crystal, space group, system, functional, volume per atom [Å³/atom]
LiSrZnF6, P312, +0.75% biaxial strain in the (0001) plane, WC, 13.5
Bi2S2Te, C2/m, -, HSE06+D3(BJ), 27.2
In2Al5P3As4, R3m, -, GFN1-xTB (tight binding), 22.8
YTi2N3, P-3m1, -, DFT (r2SCAN), 10.9
PtNi2Al3, P4/mmm, -, DFT (r2SCAN), 12.6
InGa2Al3As6, P3m1, -, PET-OMat-S (machine-learned potential), 24.6
TiSnTaS6, P3m1, -, HSE06+D3(BJ), 19.2
SrMg3SnN4, Cm, +0.75% biaxial strain in the (001) plane, r2SCAN+rVV10, 14.1